At the r²SCAN level, zinc blende GaN with Be on 16.7% of the cation sites and Sn on 16.7% of the cation sites (stress-free, one quasi-random Ga32Be8Sn8N48 cell) (remark: not checked against measurements) shows an energy relative to the wurtzite phase of -5.7 meV per formula unit.
According to HSE06 on r²SCAN+rVV10 geometries, layered hexagonal (held flat) Zn0.67Mg0.33O with uncompensated vacancies on 6.25% of the O sites (stress-free, one quasi-random Zn32Mg16O45 cell) (remark: not checked against measurements) has an energy relative to the wurtzite phase of 77.4 meV per formula unit.
According to r²SCAN, rocksalt-structured GaN with 16.7% of its cation sites taken by Zn and 16.7% by Zr (stress-free, one quasi-random Ga32Zn8Zr8N48 cell) (remark: the same calculation in r2SCAN+rVV10 missed its lab check) has an energy relative to the wurtzite phase of 578.6 meV per formula unit.
At the DFT-LDA level, cubic zinc-blende GaN with 16.7% of the cations substituted by Mg and 16.7% by Hf (stress-free, one quasi-random Ga32Mg8Hf8N48 cell) (remark: not checked against measurements) shows an energy relative to the wurtzite phase of 21.7 meV per formula unit.
According to r²SCAN+rVV10, rock salt AlN with Mg on 8.33% of the cation sites and Ti on 8.33% of the cation sites (stress-free, one quasi-random Al40Mg4Ti4N48 cell) (remark: this method missed its lab check) has an energy relative to the wurtzite phase of 187.9 meV per formula unit.
According to r²SCAN+rVV10, sphalerite-type AlN with Cr occupying 25% of the cation sublattice (stress-free, one quasi-random Al36Cr12N48 cell) (remark: not checked against measurements; a structure has almost no gap, so the k-mesh may be too coarse; an electronic state is unsure) has an energy relative to the wurtzite phase of 17.2 meV per formula unit.
At the r²SCAN+rVV10 level, (Zn, Ta) co-doped layered hexagonal AlN with 33.3% Zn and 16.7% Ta on the cation sites, layers held flat (stress-free, one quasi-random Al24Zn16Ta8N48 cell) (remark: not checked against measurements) shows an energy relative to the wurtzite phase of 124.9 meV per formula unit.
At the r²SCAN level, sphalerite-type ZnO with Be occupying 16.7% of the cation sublattice (stress-free, one quasi-random Zn40Be8O48 cell) (remark: not checked against measurements) shows an energy relative to the wurtzite phase of 13.7 meV per formula unit.
According to DFT-LDA, layered hexagonal (held flat) GaN with Zn on 33.3% of the cation sites and Ta on 16.7% of the cation sites (stress-free, one quasi-random Ga24Zn16Ta8N48 cell) (remark: not checked against measurements) has an energy relative to the wurtzite phase of 200.9 meV per formula unit.
At the r²SCAN+rVV10 level, the zinc-blende phase of AlN in which titanium substitutes for 4.17% of the cations and carbon for 4.17% of the anions (stress-free, one quasi-random Al46Ti2C2N46 cell) (remark: not checked against measurements) shows an energy relative to the wurtzite phase of 50.1 meV per formula unit.
At the HSE06 on r²SCAN+rVV10 geometries level, sphalerite-type AlN with Y occupying 25% of the cation sublattice (stress-free, one quasi-random Al36Y12N48 cell) (remark: not checked against measurements) shows an energy relative to the wurtzite phase of 122.4 meV per formula unit.
At the r²SCAN level, cubic zinc-blende AlN with 16.7% of the cations substituted by Mg and 8.33% by Ta (stress-free, one quasi-random Al36Mg8Ta4N48 cell) (remark: not checked against measurements) shows an energy relative to the wurtzite phase of 120.7 meV per formula unit.